DFT results

clean Si0.5Ge0.5(001)-2×1, band of the Si-Si stretch of SiH bonded to two Cl and Si (mixed with the motion of the slab's own bonds; symmetric Si-Cl stretch of Cl bonded to Si; one mode per cell) at the reacting site after the step SiH2Cl2(g) → SiHCl2* + H* (at the two atoms of one dimer (bare Si and bare Si)), cell area 2.5 nm² | r2SCAN+rVV10 (remark: the product may have lower forms) | ⟨d⟩ of the stretching bonds 2.318 Å | interatomic force constant along the bond axis, from the Cartesian Hessian 9.9 eV/Å² | contrib. of named motion to band 29 %
amorphous In-Ga-Zn oxide (In:Ga:Zn = 2:1:2), Ga atom (bonded to 4 O; 3.34 Å from the defect) at an O vacancy holding one H (charge +1; as H on metal; the missing O was bonded to 3 In; nearest metals In at 2.1 Å, In at 2.1 Å, In at 2.6 Å, In at 3.3 Å and Zn at 3.5 Å) | HSE06 on r2SCAN geometries (remark: such values missed their lab check; a learned potential made the glass) | ⁷¹Ga QCC (C_Q) -19.5 MHz
reaction Al(CH3CH(CH2)CH3)2(N(CH3)2)* → Al(CH3CH(CH2)CH3)(N(CH3)2)* + CH3CH(CH2)CH3* on Al/Sc-terminated Al3Sc(111) | rev-vdW-DF2 (remark: this method puts whole depositions too far uphill) | ΔE_rxn (species adsorbed separately) -0.14 eV
bare NiAl(110), Si atom (bonded to 2 H, and to 2 Ni of the surface) of intact adsorbed SiH4, coverage 1.08 per nm² | r2SCAN+rVV10 (remark: partly dissociated, with a bond stretched by over 18%) | Si-H bond distance 1.49 Å | Si–Ni bond length to the surface 2.30 Å | Δz above the uppermost heavy atom of the adsorbate-free surface 1.9 Å
α-cristobalite SiO2(101) with 4.9 single silanols per nm², reaction Si-O-H* + HfCl4 → Si-O-HfCl3* + HCl (next cycle's ligand exchange; following O-H* + SiCl4 → O-SiCl3* + HCl and then O-SiCl3* + H2O → O-SiCl2(OH)* + HCl and then O-SiCl2(OH)* + H2O → O-SiCl(OH)2* + HCl and then O-SiCl(OH)2* + H2O → O-Si(OH)3* + HCl; the grafted Si is bonded to one O of the surface), 1.63 nm² cell | transition-state theory on HSE06-D3(BJ)//r2SCAN+rVV10 (remark: r2SCAN+rVV10 missed its lab check on barriers) | log10 of the surface reaction rate constant in s⁻¹, starting from the adsorbed state, at 100 °C 1.9 | log10 of the surface reaction rate constant in s⁻¹, starting from the adsorbed state, at 200 °C 4.2 | log10 of the surface reaction rate constant in s⁻¹, starting from the adsorbed state, at 300 °C 5.7 | log10 of the surface reaction rate constant in s⁻¹, starting from the adsorbed state, at 400 °C 6.8
Ca3Pb (Pm-3m), r2SCAN structure | r2SCAN + Boltzmann transport with a constant mean free path (remark: this method missed its lab check; its Fermi surface is small, so slight doping could change this greatly; it has a gap, or nearly one, in some functional, so may be no metal; the lattice has imaginary phonons at 295 K in one or more functionals; the bands' parts of the mean Hall coefficient nearly cancel, so unequal scattering could change even its sign) | apparent Hall density at T = 295 K based on the magnitude of the average R_H 0.0356 ×10²² cm⁻³ | carrier Hall mobility normalised to a mean free path of 1 nm at 295 K 3.14 cm2/V·s
Ru (No. 194), S_Ru center | RPBE (remark: not checked against measurements) | formation energy relative to the most stable S site 0.00 eV
H_O (one H on an O site) in amorphous In-Ga-Zn oxide with In:Ga:Zn = 1:1:2 | HSE06 (relaxed in HSE06) (remark: a learned potential made the glass; not checked against measurements; leaves out levels buried in the valence band; some of its traps are shallow in r2SCAN, and may ionise in a larger cell) | site-to-site spread (SD) of the occupied defect Kohn-Sham eigenvalue, charge state -1 0.30 eV
α-Al₂O₃, Zn_Al–C_Al complex, charge 0, atom: O with 1 C at 1.28 Å, 1 Zn at 2.06 Å and 1 Al at 2.20 Å, 1.3 Å from the defect | HSE06 ΔSCF on r2SCAN geometries (remark: such values missed their lab check) | binding-energy shift of the O 1s photoemission peak from its position in the defect-free material 2.21 eV
gas-phase reaction HfCl2(NMe2)2 → HfCl(NMe2)2 + Cl | ωB97M-V//PBE0-D3(BJ) (remark: not checked against measurements) | BDE_298 532.6 kJ/mol | ΔG_r at 298 K and 1 bar 493 kJ/mol | ΔG_r at 500 K and 1 bar 466 kJ/mol | ΔG_r at 700 K and 1 bar 439 kJ/mol
CaTiO₃ (perovskite, 8 f.u.) with Mg-for-Ti substitution (×1) and O vacancy (×1), 0 K clamped monodomain response, lowest-energy atomic arrangement found, zero-stress geometry in P1, axes a_pc ≤ b_pc ≤ c_pc | PBEsol (remark: the same calculation in r2SCAN+rVV10 missed its lab check; the cell is polar, so this may be a frozen ferroelectric's response; r2SCAN+rVV10 overestimates undoped CaTiO3's permittivity) | lowest principal static k-value 118 | median eigenvalue of the static permittivity tensor ε_s 146 | maximum principal static relative permittivity 163
the gas-phase dissociative electron attachment e⁻ + SnClI2 → SnI2 + Cl⁻ | CCSD(T)//ωB97X-D3(BJ) (remark: not checked against measurements) | 0 K thermochemical threshold energy -1.47 eV
reaction Al(CH3)2Cl* → Al(CH3)2* + Cl* on Al-terminated γ-TiAl(110) precovered with 8.8 Cl per nm², surface cell area 1.37 nm² | RPBE//rev-vdW-DF2 (remark: the barrier may be far too high, as the path may not begin at the reactant's lowest pose; the surface itself rearranges; counts from the reactant's rearranged layer; the search may have missed a lower arrangement of the layer; may include a further rebuilding of the surface; the layer is metastable; getting through the layer probably has a higher barrier) | transition-state energy referenced to the vapour-phase reactant 2.78 eV
gas-phase TeO⁺ production via e⁻ + TeO(OH) → TeO⁺ + OH + 2e⁻ | ωB97M-V//ωB97X-D3(BJ) (remark: not checked against measurements) | 0 K thermochemical threshold energy 12.07 eV
Co (No. 194), cleavage fracture on a (0001) plane decorated with Sn_Co substitutional defects, Sn areal density 4.78 nm⁻², i.e. 1 per 4 in-plane primitive cells, uncharged cell, interlayer spacing 1.98 Å at the cut | PBEsol (remark: this method missed its lab check) | E_seg per Sn atom (bulk → relaxed cleavage surface, negative values weaken cohesion) -2.19 eV | change in relaxed work of separation ΔW_sep/W_sep,0 relative to the pure crystal -33.2 %
loss of one H atom from adsorbed CH₃C(CH₂)OH to the Mo(110) surface, leaving CH₃C(CH)OH* and H* | rev-vdW-DF2 | transition-state C–H bond length for the bond being broken 1.66 Å | TS imaginary mode frequency with a frozen slab (absolute value) 843 cm^-1 | q_ads(TS), net Bader charge -1.00 e | zero-point energy contribution to the forward activation barrier -0.16 eV
reaction CH₃* + O* → CH₂* + OH* on the Cu(111) surface | rev-vdW-DF2 (remark: not checked against measurements) | ΔE_rxn (species adsorbed separately) 0.22 eV
Ru on W's site in free-standing monolayer 2H-WS2 | r2SCAN+rVV10 | lowest-energy charge state for a mid-gap Fermi level 0.00 e
initially bare monoclinic ZrO₂ (-111) surface at a HF coverage of 10.5 nm⁻², removal of one surface atom as H2O(g), 1.33 nm² surface cell | r2SCAN+rVV10 (remark: not checked against measurements; a rebuilt layer, which a real surface needn't reach; an upper bound) | removal energy at the easiest site found, with any ligands taken from the surface 0.99 eV
amorphous phase of InGaZnO₄ (3 K/ps quench), Zn atom (bonded to 4 O and 1 H; to 4 O without the defect; 1.85 Å from the defect) at an O vacancy holding two H (charge 0; as two H on metals; the missing O was bonded to 3 Ga; nearest metals Ga at 1.6 Å, Ga at 2.1 Å, Ga at 2.8 Å, Ga at 2.9 Å and Zn at 3.3 Å) | r2SCAN (remark: not checked against measurements; a learned potential made the glass; includes a lasting rearrangement of the glass; with the core hole its sign may differ) | initial-state Zn 1s core-level shift (CLS) from the mean Zn binding energy in the defect-free film -0.44 eV | Zn 1s BE shift (initial state only, same atom, defective minus pristine) 0.14 eV
Nb (No. 229), unsupported (110) film with a thickness of 0.23 nm, made, 1-atom-thick layer | PBEsol on rescaled r2SCAN geometries | N(E_F) 1.75 states/(eV atom)
dissociative electron capture by gaseous TiCl₃(O₂CH) to give TiCl₂(O₂CH)⁻ and atomic chlorine | ωB97M-V//ωB97X-D3(BJ) (remark: not checked against measurements; far from the other functionals) | 0 K thermochemical threshold energy 1.33 eV
wurtzite Al₀.₆₇Sc₀.₃₃N(0001) sandwiched between short-circuited B-terminated TiB₂(0001) electrodes, 8 cation planes thick, ordered alloy with zigzag chains of the rarer cation, AlB2-type TiB2 strained to fit the film, abrupt single-domain model, planes counted from the interface that the polarization points away from | r2SCAN+rVV10 (remark: not checked against measurements; the electrode is strained by up to 6.8%; an electrode reconstructed) | local cation–anion polar displacement normal to the interface at cation plane 1 0.48 Å | local cation–anion polar displacement normal to the interface at cation plane 2 0.54 Å | local cation–anion polar displacement normal to the interface at cation plane 3 0.55 Å | local cation–anion polar displacement normal to the interface at cation plane 4 0.55 Å | local cation–anion polar displacement normal to the interface at cation plane 5 0.55 Å | local cation–anion polar displacement normal to the interface at cation plane 6 0.54 Å
polar orthorhombic (Pca21) ZrO2 with Sc on 12.5% of the cation sites and Ta on 12.5% of the cation sites, stress-free, one quasi-random Zr24Sc4Ta4O64 cell | HSE06 on r2SCAN+rVV10 geometries (remark: not checked against measurements) | calculated energy gap (counting any defect levels) 5.2 eV
MgZnO2 (Pmc21), Sc on Mg's site, an ordered alloy, in the growth that favours it most, with chemical potentials relative to the elements of -4.73 eV for Sc and -2.66 eV for Mg | r2SCAN with HSE06 band edges (remark: the host itself is unstable; the chemical potentials are unsure; not checked against measurements) | E_form at the VBM (q = +1) -2.65 eV | formation energy for E_F in the middle of the band gap -0.71 eV
ZnS (No. 216), Frank partial at the edge of a vacancy-type faulted loop, 1/3⟨111⟩ partial dislocation, line along ⟨110⟩, fault in the (111) plane, core configuration of lowest energy found, periodic dipoles with 19 Å between cores | r2SCAN (remark: not checked against measurements) | smallest Zn-S bond distance at the S core of the dislocation 2.27 Å | maximum Zn–S bond length at the S core 2.47 Å | S-S bond length at the S core 2.07 Å
ZnO, Mo_Zn center, defects of charge +4, no scattering by free electrons or holes, mean over crystal directions | HSE06 (partly with r2SCAN force constants) + T-matrix and Boltzmann transport (remark: the same calculation in r2SCAN missed its lab check on dopants that give free carriers; the defect's scattering is probably a little low; the change in the bonds probably reaches beyond the atoms calculated; rough, as an atom is too loosely held to be harmonic) | defect density required to reduce the lattice thermal conductivity by 10% at 300 K 1.9e+18 cm⁻³ | defect density required to reduce the lattice thermal conductivity by 50% at 300 K 3.8e+19 cm⁻³
an extra Ru atom in amorphous LaAlO3, charge +1, Fermi level at mid-gap, mean over cells' lowest sites | DD-PBE0 on r2SCAN geometries (remark: not checked against measurements; a learned potential made the glass) | E_sol (ref. free Ru atom) -2.99 eV
transition state of the gas-phase oxidative addition MoCp2 + SiH2Cl2 → Mo(SiH2Cl)Cp2Cl, via the spin-triplet route | ωB97X-D3(BJ) | bond-breaking Si···Cl distance 2.65 Å | MBO of the breaking Si–Cl bond 0.28 | incipient Mo–Si bond distance 2.49 Å | Mayer bond order of the forming Mo-Si bond 0.78 | incipient Mo–Cl bond distance 2.61 Å | Mayer bond order of the forming Mo-Cl bond 0.68
gas-phase reaction As(NiPr2)3 → AsH(NiPr2)2 + iPrN=CMe2 | transition-state theory on ωB97M(2)//PBE0-D3(BJ) (remark: not checked against measurements) | log10 of the HPL rate constant k∞ in s⁻¹ at 200 °C -15.6 | log10 of the HPL rate constant k∞ in s⁻¹ at 300 °C -10.5 | log10 of the HPL rate constant k∞ in s⁻¹ at 400 °C -6.9
non-crystalline In–Ga–Zn oxide with [In]:[Ga]:[Zn] = 10:1:1, In atom (bonded to 4 O at 2.04 to 2.17 Å), sample 2, generated by quenching, no defect introduced | r2SCAN (remark: such values missed their lab check, which had only other elements; a learned potential made the glass) | ¹¹⁵In NMR quadrupolar coupling parameter C_Q 259 MHz | quadrupole asymmetry parameter η 0.65
gas-phase reaction TaCl4(OiPr) → TaCl4(OH) + propene | transition-state theory on ωB97M-V//PBE0-D3(BJ) (remark: not checked against measurements) | log10 of the HPL rate constant k∞ in s⁻¹ at 200 °C -3.0 | log10 of the HPL rate constant k∞ in s⁻¹ at 300 °C 0.0 | log10 of the HPL rate constant k∞ in s⁻¹ at 400 °C 2.1